Rh (elemental rhodium) (Fm-3m), tensile loading in the [100] direction, uniaxial stress state | DFT (r2SCAN) (remark: run without spin, though a magnetic state lies lower at the highest stress; past the first instability in r2SCAN) | distance between the Rh-Rh neighbours that the load stretches most (at 12.5% tensile strain) 2.822 Å | distance between the Rh-Rh neighbours that the load stretches most (at 15% tensile strain) 2.852 Å | distance between the Rh-Rh neighbours that the load stretches most (at 17.5% tensile strain) 2.881 Å | distance between the Rh-Rh neighbours that the load stretches most (at 20% tensile strain) 2.912 Å | distance between the Rh-Rh neighbours that the load stretches most (at 22.5% tensile strain) 2.944 Å | distance between the Rh-Rh neighbours that the load stretches most (at 25% tensile strain) 2.977 Å